DFT results

rhombohedral Al₆C₃N₂ (R3̄m), point defect Br_N, 1 in 8 / DFT (PBEsol) / substitution energy E_sub 5.0 eV